Calculated properties

At the DFT (r2SCAN) level, trigonal strontium calcium oxide SrCaO2 (P-3m1) (superlattice with 3/3 periodicity) shows a density of 4.265 g/cm³, an average nearest-neighbour interatomic distance of 2.489 Å, a length of lattice vector a of 3.527 Å, a c of 17.32 Å, a mean Sr–neighbor distance (6 nearest neighbors) of 2.545 Å and a mean Ca–neighbor distance (6 nearest neighbors) of 2.448 Å.
At the hybrid DFT (HSE06) level, tetragonal Li2Nb2FeRuPb2 (P-4m2) (superlattice with 2/2 periodicity) shows a density of 10.43 g/cm³, an average nearest-neighbour interatomic distance of 2.701 Å, a length of lattice vector a of 4.420 Å, a c of 12.56 Å, a mean Ru–neighbor distance (8 nearest neighbors) of 2.739 Å and a mean Fe–neighbor distance (8 nearest neighbors) of 2.684 Å.
At the DFT (r2SCAN) level, hexagonal francium zinc cadmium arsenide Fr2ZnCdAs2 (P-6m2) (superlattice with 2/2 periodicity) shows a density of 6.244 g/cm³, an average nearest-neighbour interatomic distance of 3.021 Å, a length of lattice vector a of 4.441 Å, a c of 24.09 Å, a mean Zn–neighbor distance (3 nearest neighbors) of 2.564 Å and a mean Cd–neighbor distance (3 nearest neighbors) of 2.564 Å.
According to DFT (r2SCAN), hexagonal magnesium aluminum boride MgAlB4 (P6/mmm) (superlattice with 2/2 periodicity) has a density of 2.931 g/cm³, an average nearest-neighbour interatomic distance of 1.961 Å, a length of lattice vector a of 3.029 Å, a c of 13.48 Å, a mean Al–neighbor distance (12 nearest neighbors) of 2.370 Å and a mean Mg–neighbor distance (12 nearest neighbors) of 2.489 Å.
According to DFT (r2SCAN), cubic intermetallic Nb6TlIn (Pm-3) (superlattice with 1/1 periodicity) has a density of 9.693 g/cm³, an average nearest-neighbour interatomic distance of 2.730 Å, a length of lattice vector a of 5.315 Å, a mean In–neighbor distance (12 nearest neighbors) of 2.970 Å and a mean Tl–neighbor distance (12 nearest neighbors) of 2.973 Å.
At the DFT (PBEsol) level, orthorhombic Ba2CrWNi2As4 (C222) (superlattice with 1/1 periodicity) shows a density of 7.513 g/cm³, an average nearest-neighbour interatomic distance of 2.611 Å, a length of lattice vector a of 5.592 Å, a cell length b of 13.11 Å, a c of 5.592 Å and a mean Cr–neighbor distance (4 nearest neighbors) of 2.431 Å.
According to DFT (r2SCAN), V2Ru3Ir3 (R-3m) (2 + 2 superlattice) has a density of 14.95 g/cm³, an average nearest-neighbour interatomic distance of 2.666 Å, a length of lattice vector a of 5.360 Å, a c of 26.30 Å, a mean Ir–neighbor distance (12 nearest neighbors) of 2.689 Å and a mean Ru–neighbor distance (12 nearest neighbors) of 2.674 Å.
According to DFT (PBEsol), tetragonal HfTiCo2Pd2In2 (P4mm) (superlattice with 1/1 periodicity) has a density of 10.68 g/cm³, an average nearest-neighbour interatomic distance of 2.637 Å, a length of lattice vector a of 4.245 Å, a c of 6.786 Å, a mean Hf–neighbor distance (13 nearest neighbors) of 2.860 Å and a mean Ti–neighbor distance (13 nearest neighbors) of 2.817 Å.
According to DFT (PBEsol), tetragonal intermetallic VCrPt2 (P4/mmm) (superlattice with 3/3 periodicity) has a density of 15.15 g/cm³, an average nearest-neighbour interatomic distance of 2.652 Å, a length of lattice vector a of 2.652 Å, a c of 23.06 Å, a mean V–neighbor distance (12 nearest neighbors) of 2.689 Å and a mean Cr–neighbor distance (12 nearest neighbors) of 2.659 Å.
At the DFT (r2SCAN) level, orthorhombic intermetallic TaTiW2 (Pmmm) (superlattice with 3/3 periodicity) shows a density of 15.09 g/cm³, an average nearest-neighbour interatomic distance of 2.750 Å, a length of lattice vector a of 3.213 Å, a cell length b of 4.523 Å, a c of 13.55 Å and a mean Ti–neighbor distance (8 nearest neighbors) of 2.760 Å.
At the r2SCAN+rVV10 level, rhombohedral zirconium tungsten selenide ZrWSe4 (R3m) (superlattice with 2/2 periodicity) shows a density of 7.173 g/cm³, an average nearest-neighbour interatomic distance of 2.615 Å, a length of lattice vector a of 3.491 Å, a c of 77.76 Å, a mean Zr–neighbor distance (6 nearest neighbors) of 2.658 Å and a mean W–neighbor distance (6 nearest neighbors) of 2.574 Å.
At the DFT (r2SCAN) level, orthorhombic titanium vanadium boride TiVB2 (Amm2) (superlattice with 3/3 periodicity) shows a density of 5.120 g/cm³, an average nearest-neighbour interatomic distance of 2.035 Å, a length of lattice vector a of 8.994 Å, a cell length b of 3.154 Å, a c of 8.262 Å and a mean V–neighbor distance (7 nearest neighbors) of 2.304 Å.
According to DFT (r2SCAN), tetragonal LaRuIrAsSi (P4mm) (superlattice with 1/1 periodicity) has a density of 9.786 g/cm³, an average nearest-neighbour interatomic distance of 2.567 Å, a length of lattice vector a of 4.186 Å, a c of 10.37 Å, a mean Ir–neighbor distance (4 nearest neighbors) of 2.479 Å and a mean Ru–neighbor distance (4 nearest neighbors) of 2.395 Å.
At the DFT (PBEsol) level, Ti2Fe4AlGa (Pmma) (2 + 2 superlattice) shows a density of 7.219 g/cm³, an average nearest-neighbour interatomic distance of 2.477 Å, a length of lattice vector a of 4.104 Å, a cell length b of 5.677 Å, a c of 8.209 Å and a mean Al–neighbor distance (8 nearest neighbors) of 2.496 Å.
At the hybrid DFT (HSE06) level, rhombohedral CsKRbAu3As2 (R3m) (superlattice with 1/1 periodicity) shows a density of 6.697 g/cm³, an average nearest-neighbour interatomic distance of 2.914 Å, a length of lattice vector a of 6.426 Å, a c of 20.77 Å, a mean Rb–neighbor distance (14 nearest neighbors) of 3.748 Å and a mean K–neighbor distance (14 nearest neighbors) of 3.747 Å.
According to DFT (r2SCAN), orthorhombic La2TeSO2 (Aem2) (superlattice with 2/2 periodicity) has a density of 6.040 g/cm³, an average nearest-neighbour interatomic distance of 2.422 Å, a length of lattice vector a of 6.174 Å, a cell length b of 13.66 Å, a c of 6.121 Å and a nearest-neighbor distance averaged over S atoms of 2.438 Å.
At the hybrid DFT (HSE06) level, tetragonal cerium tin oxide CeSnO4 (P4/mmm) (superlattice with 1/1 periodicity) shows a density of 7.430 g/cm³, an average nearest-neighbour interatomic distance of 2.244 Å, a length of lattice vector a of 3.704 Å, a c of 5.260 Å, a mean Ce–neighbor distance (8 nearest neighbors) of 2.314 Å and a mean Sn–neighbor distance (8 nearest neighbors) of 2.230 Å.
According to DFT (r2SCAN), CuIrAl10 (Pmmm) (2 + 2 superlattice) has a density of 4.808 g/cm³, an average nearest-neighbour interatomic distance of 2.688 Å, a length of lattice vector a of 2.831 Å, a cell length b of 11.24 Å, a c of 11.41 Å and a mean Ir–neighbor distance (12 nearest neighbors) of 2.674 Å.
At the DFT (r2SCAN) level, tetragonal intermetallic MoCo3Pt4 (I4/mmm) shows a density of 15.74 g/cm³, an average nearest-neighbour interatomic distance of 2.681 Å, a length of lattice vector a of 3.801 Å, a c of 15.38 Å and a mean Pt–neighbor distance (12 nearest neighbors) of 2.698 Å.
At the DFT (r2SCAN) level, tetragonal intermetallic Ir4CoPtNi2 (P-4m2) (superlattice with 2/2 periodicity) shows a density of 18.25 g/cm³, an average nearest-neighbour interatomic distance of 2.606 Å, a length of lattice vector a of 3.711 Å, a c of 15.06 Å, a mean Co–neighbor distance (12 nearest neighbors) of 2.610 Å and a mean Pt–neighbor distance (12 nearest neighbors) of 2.665 Å.
At the DFT (PBEsol) level, monoclinic CoIrNiPtCu6 (Pm) (superlattice with 1/1 periodicity) shows a density of 12.38 g/cm³, an average nearest-neighbour interatomic distance of 2.523 Å, a length of lattice vector a of 4.372 Å, a cell length b of 2.599 Å, a c of 10.54 Å and a β (conventional cell) of 96.72 degrees.
According to DFT (r2SCAN), tetragonal intermetallic TiNbAl2 (P4/mmm) (superlattice with 2/2 periodicity) has a density of 4.938 g/cm³, an average nearest-neighbour interatomic distance of 2.812 Å, a length of lattice vector a of 2.812 Å, a c of 16.56 Å, a mean Ti–neighbor distance (12 nearest neighbors) of 2.834 Å and a mean Nb–neighbor distance (12 nearest neighbors) of 2.868 Å.
At the r2SCAN+D3(BJ) level, monoclinic zirconium molybdenum tungsten selenide Zr2MoWSe8 (Pm) (superlattice with 2/2 periodicity) shows a density of 6.743 g/cm³, an average nearest-neighbour interatomic distance of 2.574 Å, a length of lattice vector a of 6.094 Å, a cell length b of 3.464 Å, a c of 25.57 Å and a β (conventional cell) of 93.60 degrees.
At the DFT (r2SCAN) level, MoSi2-type Ti2Zn shows a density of 5.542 g/cm³, an average nearest-neighbour interatomic distance of 2.748 Å, a length of lattice vector a of 3.023 Å, a c of 10.57 Å and a mean Zn–neighbor distance (8 nearest neighbors) of 2.748 Å. Experiment gives it a = 3.036, c = 10.678 Å (C11_b (MoSi2 type)).
According to DFT (r2SCAN), tetragonal Ti2TaMoGeSi (P4mm) (superlattice with 1/1 periodicity) has a density of 8.476 g/cm³, an average nearest-neighbour interatomic distance of 2.593 Å, a length of lattice vector a of 3.579 Å, a c of 7.239 Å, a mean Ta–neighbor distance (5 nearest neighbors) of 2.637 Å and a mean Mo–neighbor distance (5 nearest neighbors) of 2.636 Å.
According to hybrid DFT (HSE06), monoclinic AgGa3AsPSe2 (Pm) (superlattice with 2/2 periodicity) has a density of 5.174 g/cm³, an average nearest-neighbour interatomic distance of 2.436 Å, a length of lattice vector a of 7.903 Å, a cell length b of 3.951 Å, a c of 11.94 Å and a β (conventional cell) of 90.01 degrees.
According to DFT (r2SCAN), hexagonal YSiGe (P6/mmm) (superlattice with 3/3 periodicity) has a density of 5.136 g/cm³, an average nearest-neighbour interatomic distance of 2.672 Å, a length of lattice vector a of 4.237 Å, a c of 23.67 Å, a mean Si–neighbor distance (3 nearest neighbors) of 2.446 Å and a mean Ge–neighbor distance (3 nearest neighbors) of 2.446 Å.
At the DFT (r2SCAN) level, orthorhombic niobium tungsten carbide NbWC2 (Pmm2) (superlattice with 3/3 periodicity) shows a density of 11.35 g/cm³, an average nearest-neighbour interatomic distance of 2.215 Å, a length of lattice vector a of 2.852 Å, a cell length b of 8.979 Å, a c of 5.158 Å and a mean W–neighbor distance (6 nearest neighbors) of 2.212 Å.
According to DFT (PBEsol), tetragonal intermetallic GdYIn2Al4 (P4/mmm) (superlattice with 2/2 periodicity) has a density of 5.904 g/cm³, an average nearest-neighbour interatomic distance of 3.059 Å, a length of lattice vector a of 4.380 Å, a c of 17.12 Å, a mean Y–neighbor distance (12 nearest neighbors) of 3.073 Å and a mean Gd–neighbor distance (12 nearest neighbors) of 3.074 Å.
According to DFT (r2SCAN), rhombohedral Sc4AuCuAgCd (R-3m) (superlattice with 2/2 periodicity) has a density of 7.018 g/cm³, an average nearest-neighbour interatomic distance of 2.868 Å, a length of lattice vector a of 4.797 Å, a c of 47.06 Å, a mean Ag–neighbor distance (14 nearest neighbors) of 3.152 Å and a mean Cu–neighbor distance (14 nearest neighbors) of 3.126 Å.
At the DFT (r2SCAN) level, tetragonal intermetallic Nb2MoCu (P4/mmm) shows a density of 9.029 g/cm³, an average nearest-neighbour interatomic distance of 2.743 Å, a length of lattice vector a of 3.256 Å, a c of 5.989 Å and a mean Nb–neighbor distance (14 nearest neighbors) of 2.928 Å.
According to DFT (r2SCAN), hexagonal Nb2Ir2SiGe (P-6m2) has a density of 12.29 g/cm³, an average nearest-neighbour interatomic distance of 2.593 Å, a length of lattice vector a of 4.271 Å, a c of 5.741 Å and a mean Nb–neighbor distance (14 nearest neighbors) of 2.856 Å.